## aqueous equilibrium [Hg(C2H5NO2)(OH)]⁺ + C2H4NO2⁻ + H2O ⇌ [Hg(C2H4NO2)2(H2O)2], ligand, in any protonation state: glycinate
LC-ωPBE-D3(BJ)/SMD//B3LYP-D4 with no outer waters results
remark: the same calculation in ωB97M-V/SMD missed its lab check; the method's mean absolute error on like measurements is 10.4 log units
log K for binding at 25 °C: 10.6